Simulation summary

- α-cristobalite SiO2(101) with 4.9 single silanols per nm², band of the bend of OH bonded to Si (mixed with the Si-O stretch of OH bonded to Si; motion of the slab's own bonds; the higher in wavenumber of 2 such; 2 modes per cell) at the reacting site before the step O-SiMe3* + MoO2Cl2 → O-MoO2Cl* + SiMe3Cl (earlier: SiMe3(NMe2) binds at O-H and loses NMe2 as HNMe2), 1.6 nm² cell: r²SCAN+rVV10 (remark: such values missed their lab check in r2SCAN+rVV10) harmonic wavenumber of the band's lowest mode 964 cm-1, harmonic wavenumber of the band's highest mode 984 cm-1
- Ru(0001) with no preadsorbed species, band of the rock of CH2 bonded to C and two Ru (mixed with the wag of CH2 bonded to C and two Ru; twist of CH2 bonded to C and two Ru; the highest in wavenumber of 3 such; one mode per cell) at the reacting site after the step Et* → CH2=CH2* + H* (earlier: Et is adsorbed alone), A_cell = 1.0 nm²: rev-vdW-DF2 (remark: such values missed their lab check in r2SCAN+rVV10; the product may have lower forms) harmonic wavenumber 1084 cm-1
- hydroxylated m-HfO2(-111) termination (per nm²: 2.3 terminal OH, 2.3 μ-OH, 2.3 H2O), N atom (in C4H13N2Si; bonded to 2 C and Si, and to Hf of the surface) of the adsorbed product of the step O-H* + SiH(NMe2)3 → O-SiH(NMe2)2* + HNMe2, surface concentration Γ = 0.76 nm⁻²: r²SCAN on r²SCAN+rVV10 geometries (remark: the product may have lower forms) Bader charge of N (ground state) -1.50 e, Bader charge of N (with the core hole, counting its charge) -1.32 e, adsorbate's gain of Bader electrons with the core hole (which overstates the charge transfer) 0.19
- Si-O scission by H3PO4(aq) in SiF3-OSn(OH)3 (Sn silicate cluster), 3 additional explicit H₂O, etchant at 1 mol L⁻¹, associative reaction path: PBE0-D3(BJ)/SMD//B3LYP-D4 (remark: this method missed its lab check; includes the metal's uptake of water; the metal may hold too few waters; forms with a further bridge, which can be much lower, were left out) Gibbs energy of the third intermediate relative to the separated reactants (adduct, 25 °C) -28.3 kJ/mol, Gibbs energy of the fourth intermediate relative to the separated reactants (adduct, 25 °C) -25.1 kJ/mol, Gibbs energy of the fifth transition state relative to the separated reactants (Si-O breaks, 25 °C) -0.2 kJ/mol, Gibbs energy of the product complex relative to the separated reactants (25 °C) -27.1 kJ/mol